With r²SCAN, we obtain for tetragonal ZrFeRhSi2 in I-4m2 an electrons per atom (filled shells, Si 3p) of 3.0 and a band centre from the Fermi level (filled shells, Si 3p) of -4.12 eV.